First-principles data

DFT (r2SCAN) predicts that Pd₁₂InGa₃ (space group P4/mmm) has a nearest neighbours (Pd–Ga) of 2.73 Å, a nearest neighbours (Pd–Pd) of 2.73 Å and a nearest neighbours (Pd–In) of 2.78 Å.

r²SCAN+U gives CeFe₂TiO₆ (space group P2₁/c) a nearest neighbours (Ti–O) of 1.94 Å, a nearest neighbours (Fe–O) of 2.02 Å and a nearest neighbours (Ce–O) of 2.17 Å.